First-principles data

At the r²SCAN level, orthorhombic Au3SbSr2 (No. 69) shows an electrons per atom (filled shells, Au 5d) of 9.8, a band centre from the Fermi level (filled shells, Au 5d) of -4.55 eV, an electrons per atom (filled shells, Sb 5s) of 1.8, a band centre from the Fermi level (filled shells, Sb 5s) of -9.49 eV, an electrons per atom (filled shells, Sb 5p) of 4.4 and a band centre from the Fermi level (filled shells, Sb 5p) of -2.70 eV.
According to r²SCAN+U+rVV10, monoclinic Ag3Br6Cl2Mo (No. 12) has an electrons per atom (filled shells, Ag 4d) of 9.7, a band centre from the Fermi level (filled shells, Ag 4d) of -3.01 eV, an electrons per atom (filled shells, Mo 4d) of 4.6, a band centre from the Fermi level (filled shells, Mo 4d) of -3.01 eV, an electrons per atom (filled shells, Br 4p) of 5.4 and a band centre from the Fermi level (filled shells, Br 4p) of -2.45 eV.
According to r²SCAN, monoclinic AlC3S6Ta6 (No. 12) has a plasma frequency of 3.77 eV, a rms Fermi velocity of 5.83 ×10⁵ m/s, a resistivity times mean free path of 21.9 ×10⁻¹⁶ Ω m², a lowest plasma frequency of 1.88 eV, a highest plasma frequency of 4.56 eV and a resistivity times mean free path along best axis of 15.2 ×10⁻¹⁶ Ω m².
According to HSE, YBi2IrO8 (Cmmm) has a calculated least direct gap of 0.64 eV.